Simulation summary

BaSrBi<sub>5</sub>Sb in P4/mmm | PBE (remark: doubtful: the cell and its end members may not have kept one structure) | energy of mixing from BaSrBi6 and BaSrSb6 in the P4/mmm structure -4.252 meV/atom